DFT (LDA) run on Sn₂CdPbTe₂Se₂ in Pmmm (remark: doubtful: it includes the strain energy of another functional's geometry) finished: enthalpy of formation = -0.32 eV per atom
DFT-PBEsol run on rubidium barium cadmium sulfide Rb₂BaCd₂S₄ in C2/m finished: enthalpy of formation = -1.16 eV per atom
DFT-HSE06 run on Ni₄Sr₄Sb₃AsN₂ in P1 (remark: doubtful: it includes the strain energy of another functional's geometry) finished: enthalpy of formation = -0.56 eV per atom
rVV10 run on vanadium tin platinum selenide V₂SnPt₂Se₁₀ in Cm finished: enthalpy of formation = -0.43 eV per atom
DFT-PBEsol run on rubidium potassium niobium oxide RbK₂NbO₄ in I4̄2m finished: enthalpy of formation = -2.20 eV per atom
MACE-MPA-0 (machine-learned potential) run on Co₆BSn₂ in Fm3̄m finished: enthalpy of formation = -0.06 eV per atom
DFT (LDA) run on ScGa intermetallic in Cmcm (remark: doubtful: it includes the strain energy of another functional's geometry) finished: enthalpy of formation = -0.67 eV per atom
r2SCAN+rVV10 run on Ta8In2SnPbC4 in Imm2 (remark: doubtful: it includes the strain energy of another functional's geometry) finished: enthalpy of formation = -0.40 eV per atom
PET-OMat-S (machine-learned potential) run on Sc₃CoCu₂ intermetallic in P4/mmm finished: enthalpy of formation = -0.31 eV per atom
DFT-PBEsol run on Cu₈Ba₄TeSe₇ in Pm finished: enthalpy of formation = -0.87 eV per atom
DFT-r2SCAN run on Ta2Re4W in C2/m finished: enthalpy of formation = -0.14 eV per atom
DFT-r2SCAN run on cesium aluminum hydride Cs₂AlH₅ in P4/mmm finished: enthalpy of formation = -0.32 eV per atom
DFT (LDA) run on Mg₂Ag₃In intermetallic in P3̄m1 (remark: doubtful: it includes the strain energy of another functional's geometry) finished: enthalpy of formation = -0.22 eV per atom
DFT-r2SCAN run on Ag₃Sn₄ intermetallic in C2/m finished: enthalpy of formation = 0.10 eV per atom
HSE06+D3(BJ) run on Re₂S₃Se in P1̄ (remark: doubtful: it includes the strain energy of another functional's geometry) finished: enthalpy of formation = -0.64 eV per atom
OFR2 run on calcium hafnate in R3̄ (remark: doubtful: it includes the strain energy of another functional's geometry) finished: enthalpy of formation = -3.48 eV per atom; vs experiment: CaHfO3 (Pnma): formation enthalpy = -433 kcal/mol (298 K)